| compound | symmetry | system | method | remark | surface energy [J/m2] |
|---|---|---|---|---|---|
| tetragonal La3Cu(110) surface | P4/mmm, No. 123 | 12.8 Å film | r2SCAN+SOC | - | 0.75 |
| tetragonal CaIrP(110) surface | I41md, No. 109 | 11.7 Å film | r2SCAN | - | 1.14 |
| trigonal Mg4Rh2Ag3(10-10) surface | P-3m1, No. 164 | 15.4 Å film | PET-MAD-S 1.6 (machine-learned potential) | - | 1.53 |
| hexagonal ThPtAl(10-10) surface | P-62m, No. 189 | 12.5 Å film | PBEsol | - | 1.67 |
| BaMnPtO6 | P312 | (11-20) surface, 10.2 Å film | PBEsol | - | 0.83 |
| vacancy-ordered double perovskite Cs2TeBr6(111) surface | - | 12.6 Å film | PBEsol | - | 0.06 |
| orthorhombic Ca3Pd2Au(010) surface | Cmmm, No. 65 | 14.8 Å film | r2SCAN+SOC | - | 0.78 |
| α-V2O5(100) surface | - | 7.1 Å film | HISS | doubtful: it includes the strain energy of another functional's geometry | 0.54 |
| tetragonal TaWMoSi6(110) surface | I4mm, No. 107 | 6.8 Å film | PET-MAD-S 1.6 (machine-learned potential) | - | 2.26 |
| tetragonal LaPdAgSn2(100) surface | P4/nmm, No. 129 | 9.1 Å film | PBEsol | - | 1.09 |
| monoclinic Ca2Ir2InSn3(010) surface | Cm, No. 8 | 6.5 Å film | PBEsol | - | 1.21 |
| cubic Sc6Sn2O(111) surface | Fm-3m, No. 225 | 10.2 Å film | PBEsol | - | 1.27 |
| Hf5Mn4Ru | P4/mmm | (110) surface, 8.9 Å film | r2SCAN | - | 1.74 |
| cubic PdAgZnIn(110) surface | F-43m, No. 216 | 9.0 Å film | r2SCAN | - | 0.83 |
| tetragonal Mg2Zn2Al(100) surface | P4/mbm, No. 127 | 13.2 Å film | LDA | doubtful: it includes the strain energy of another functional's geometry | 1.11 |
| tetragonal Zr4CN(110) surface | I41md, No. 109 | 8.1 Å film | r2SCAN | - | 2.41 |
| hexagonal La3Rh2AgIn3(10-10) surface | P-62m, No. 189 | 6.5 Å film | r2SCAN | - | 1.04 |
| monoclinic V7W2Mo2(001) surface | C2/m, No. 12 | 17.1 Å film | r2SCAN+rVV10 | doubtful: it includes the strain energy of another functional's geometry | 3.36 |
| trigonal NiAl(11-20) surface | P3m1, No. 156 | 5.4 Å film | MACE-MPA-0 (machine-learned potential) | - | 1.54 |
| monoclinic Sr2Ta2O7(110) surface | C2/m, No. 12 | 5.6 Å film | HSE06 | - | 0.62 |
| monoclinic Nb4Au(100) surface | C2/m, No. 12 | 20.2 Å film | HSEsol | doubtful: it includes the strain energy of another functional's geometry | 3.66 |
| monoclinic Y3Cu4Zn2(010) surface | C2/m, No. 12 | 4.3 Å film | r2SCAN | - | 1.30 |
| rhombohedral V2Mo2Al3(0001) surface | R-3m, No. 166 | 18.4 Å film | PBEsol | - | 2.22 |
| orthorhombic InGa2Sb3(110) surface | Cmc21, No. 36 | 13.0 Å film | MACE-MPA-0 (machine-learned potential) | - | 0.38 |